First-principles data

compound  space group  system  method  remark  result
Hg2Zn3S2Te3  R3m  -  Stillinger-Weber (force field)  -  frequency of the lowest Γ-point optical mode (negative values denote imaginary frequencies) 29.63 cm-1
CdZn₂O₃  #157  -  PBEsol  without LO-TO splitting  top zone-centre optical mode 543 cm-1
Sr₃Sc₄O₉  #148  -  r²SCAN  -  volume 13.7 A^3/atom
Mg3HgS4  Cmmm  -  r²SCAN  doubtful: two programs disagree under PBEsol  frequency of the lowest Γ-point optical mode (negative values denote imaginary frequencies) 64.47 cm-1
D022 NbAl3  I4/mmm  -1% uniaxial strain along [100]  PET-OMat-S (machine-learned potential)  -  elastic strain energy 0.859 meV atom⁻¹; uniaxial stress (+ tensile, − compressive) -1.708 GPa
Ga₃AlN₂As₂  #160  -  LDA  -  density of states within about 0.2 eV of the Fermi energy 0.134 states/eV per atom
Ta₂NbRu₆Pt₃  #12  pressurized to 8 GPa  r²SCAN  -  lattice parameter along the a axis 9.391 angstrom; lattice parameter b 5.497 angstrom; unit-cell parameter c 6.689 angstrom; volumetric mass density 15.84 g/cm3; nearest-neighbor distance averaged over all atoms 2.719 angstrom; minimum distance from Nb to its nearest neighbors 2.720 angstrom
BeZn₂CdS₄  #111  constrained to the BeZn₂CdSe₄ lattice  GW (G0W0 from r²SCAN)  -  theoretical electronic band gap 2.98 eV